Calculated properties

At the PBEsol + non-self-consistent spin-orbit coupling on rescaled r2SCAN geometries level, an unsupported 0.46-nm-thick nanosheet with (111) faces, made of molybdenum in Im-3m (conduction along [10-1] at 300 K, 5 atomic planes thick) (remark: not checked against measurements; very sensitive to the Fermi level) shows a conductivity relative to bulk at the same constant relaxation time of 0.0703.
According to PBEsol on rescaled r2SCAN geometries, an isolated [0001] nanowire with a diameter of 1.24 nm, made of osmium in P63/mmc (37 atoms per unit cell, T = 300 K, transport along the wire axis) (remark: not checked against measurements; functionals differ widely on its moments) has a conductivity relative to bulk at the same constant relaxation time of 0.178.
At the RPBE on rescaled r2SCAN geometries level, an isolated [111] nanowire with a diameter of 1.31 nm, made of elemental silver in Fm-3m (55 atoms per unit cell, T = 300 K, transport along the wire axis) (remark: not checked against measurements) shows a conductivity relative to bulk at the same constant relaxation time of 0.294.